We ran LAK on an O vacancy in an W(110)-electrode stack of amorphous Al₂O₃ holding 6.2 more O per nm² (interface #2, 9.5 Å from the electrode's outermost atomic layer, in amorphous Al₂O₃, CN = 3 (Al), 8.8×10¹³/cm²) (remark: one site in one model) and found that its defect charge state q at the Fermi level of the electrode is 0.00 e.
We ran HSE06 on an extra F atom at an interstitial site in an amorphous HfO₂ stack between TiN(001) electrodes, O-enriched by 5.2 per nm² (z = 8.8 Å from the electrode's outer plane, interface 1, within a-HfO₂, 8.6×10¹³ cm⁻²) (remark: one site in one model) and found that its defect charge state q at the Fermi level of the electrode is -1 e, its number of electrons donated to the metal gate by the defect, Bader partitioning is -0.32, its nearest-neighbor distance of the F atom, to Hf is 2.05 Å and its q_B(F), the net Bader charge is -0.78 e.